Calculated properties

Within HSE06 ΔSCF on r²SCAN+rVV10 geometries, a Mo atom (bonded to 2 O and 2 Cl, and to O of the surface) of intact adsorbed MoO2Cl2 on clean bixbyite In$_{2}$O$_{3}$(111) surface (areal coverage of 0.56 per square nanometer) (remark: its lab check passed, but had no case like this; its calibration, in a metal, may not carry over; at best metastable, as a reacted form is lower; less sure, as electrons probably drifted into a level that the hole pulls down; functionals disagree widely; less sure for a transition metal in a compound) is found to have a Mo 3d5/2 BE (vs. E$_{vac}$ of the adsorbate-free surface, one-point calibration to experiment) of 238.50 eV.